## Mo₃Si in Pm3̄n, #223, Cl bound to the Mo vacancy
PBEsol on rescaled r2SCAN geometries results
remark: not checked against measurements
log10 of the vacancies per host atom needed to trap half of the Cl (100 °C): -80.8
log10 of the vacancies per host atom needed to trap half of the Cl (400 °C): -45.0
log10 of the vacancies per host atom needed to trap half of the Cl (800 °C): -28.4

## Ti2AlN in P63/mmc, Cl trapped at a vacancy of Ti
PBEsol on rescaled r2SCAN geometries results
remark: not checked against measurements
log10 of the vacancies per host atom needed to trap half of the Cl (100 °C): -39.7
log10 of the vacancies per host atom needed to trap half of the Cl (400 °C): -22.6
log10 of the vacancies per host atom needed to trap half of the Cl (800 °C): -14.6

## W₂C in P3̄1m, #162, Cl bound to the C vacancy, lowest-energy C site
PBEsol on rescaled r2SCAN geometries results
remark: not checked against measurements; includes the vacancy's move to another kind of site
log10 of the vacancies per host atom needed to trap half of the Cl (100 °C): -11.7
log10 of the vacancies per host atom needed to trap half of the Cl (400 °C): -6.8
log10 of the vacancies per host atom needed to trap half of the Cl (800 °C): -4.6

## TaB2 in P6/mmm, Cl trapped at a vacancy of B
RPBE on rescaled r2SCAN geometries results
remark: not checked against measurements; the real crystal is probably full of vacancies, unlike this ideal one; the small cell strains the interstitial, raising its energy
log10 of the vacancies per host atom needed to trap half of the Cl (100 °C): -32.5
log10 of the vacancies per host atom needed to trap half of the Cl (400 °C): -18.5
log10 of the vacancies per host atom needed to trap half of the Cl (800 °C): -12.0

## TiSi2 in Cmcm, Cl trapped at a vacancy of Ti
RPBE on rescaled r2SCAN geometries results
remark: not checked against measurements
log10 of the vacancies per host atom needed to trap half of the Cl (100 °C): -38.9
log10 of the vacancies per host atom needed to trap half of the Cl (400 °C): -22.0
log10 of the vacancies per host atom needed to trap half of the Cl (800 °C): -14.2